| Crystal | Space group | Functional | Phonon-limited resistivity at 300 K [μΩ cm] |
|---|---|---|---|
| Pt1 Sb1 Sn1 | Pmn2<sub>1</sub>, No. 31 | GGA-PBEsol | 20.5 |